First-principles data

PBEsol on HSE06 geometries gives C on B's site in h-BN (P63/mmc) (at the measured lattice, charge 0, spin 1/2, about C3v symmetry, nucleus: B with 3 N at 1.44 to 1.45 Å, 4.33 Å from the atom with the most spin, mean of 3 alike) an isotropic ¹¹B hyperfine coupling constant of 0.74 MHz, an A_dip(¹¹B) (A∥ = A_iso + 2A_dip) of -0.48 MHz, an e²qQ/h for ¹¹B of 3.40 MHz and a local spin population from Voronoi analysis of 0.009 electrons.